DFT results

methylated a-SiO2 representing SiOCH, with surface densities of 2.8 nm⁻² for Si-CH3 and 1.4 nm⁻² for OH, RuO4 adsorbed on a full inhibitor layer of butylphosphonic acid (bound by BuPO3H2 + OH* → PC4H10O3* + H2O; 0.7 per nm²), surface cell area 1.45 nm² by transition-state theory on optB88-vdW//r²SCAN+rVV10 (remark: not checked against measurements; one patch of a glass that a learned potential made; the slab may have a lower form; with estimated vibrations) -> Arrhenius E_des for intact molecular desorption at 250 °C 0.37 eV, common logarithm of k_des in s⁻¹ for the molecularly adsorbed species leaving intact at 150 °C 11.0, common logarithm of k_des in s⁻¹ for the molecularly adsorbed species leaving intact at 250 °C 11.8, common logarithm of k_des in s⁻¹ for the molecularly adsorbed species leaving intact at 350 °C 12.4